compound	symmetry	method	volume [Å³/atom]
Mg2Zn3S3Se2	Cm	PBEsol	21.7